Computed values

Calculations on Si0.66Ca0.34OxNy glass (N/(N+O) = 0.07) with r2SCAN+rVV10 (remark: a learned potential made the glass) yield a mean Born charge (Ca) of 2.36 e, a mean Born charge (N) of -2.03 e, a mean Born charge (O) of -1.75 e and a mean Born charge (Si) of 3.08 e.